First-principles data

Cl/Al(111) at a coverage of 3.6 atoms/nm², recoil ejection of AlCl from the surface, kick along the outward normal to the group fragment of 1 Al and 1 Cl as a whole with ligands that it shared with its neighbours, which has 8 Al-Al and 1 Cl-Al bonds to the surface and whose Al lies 3.55 Å below the highest atom, 0.83 nm² cell at 0 K, one trajectory after a recoil of 4.001 eV by r2SCAN molecular dynamics -> force pulling the fragment of 1 Al and 1 Cl back (at 159.52 fs) 0.29 eV/Å, force pulling the fragment of 1 Al and 1 Cl back (at 198.48 fs) 0.22 eV/Å, force pulling the fragment of 1 Al and 1 Cl back (at 245.23 fs) -0.06 eV/Å, force pulling the fragment of 1 Al and 1 Cl back (at 288.08 fs) -0.07 eV/Å